First-principles data

At the r2SCAN meta-GGA level, rhombohedral MgNi₄S₆ (R-3) (-1.5% uniaxial strain along [0001], other dimensions held) shows an average nearest-neighbor distance of 2.305 Å, a minimum distance from S to its nearest neighbors of 2.284 Å and a first-shell S bond distance (max.) of 2.468 Å.
At the DFT (PBE) level, tetragonal MnPb₂Sr (P4/nmm) shows a cell volume per atom of 31 Å3/atom.
At the DFT (PBE) level, rhombohedral Li₂NbO₆Sb (R-3) shows a hole eff. mass (directional harmonic avg.) of 2.255 m_0, a modulus of rigidity (Hill average) of 97.40 GPa, an isotropic Young's modulus in the Voigt–Reuss–Hill (VRH) scheme of 237.7 GPa, an elastic stiffness c11 of 263.3 GPa and an elastic stiffness c12 of 53.28 GPa.
At the vdW-DF-C09 level, trigonal Br₃Cl₃TiZr (P31m) (+1% biaxial strain in the (0001) plane, other dimensions held) shows an average DOS within approximately ±0.2 eV of the Fermi level of 0.499 states/eV per atom, a spin polarisation near the Fermi level of 77.96 %, a highest spin magnetic moment among all atomic sites of 0.343 μ_B, an elastic strain energy of 0.802 meV per atom and an average in-plane stress (σ_xx + σ_yy)/2 (tensile > 0) of 0.462 GPa.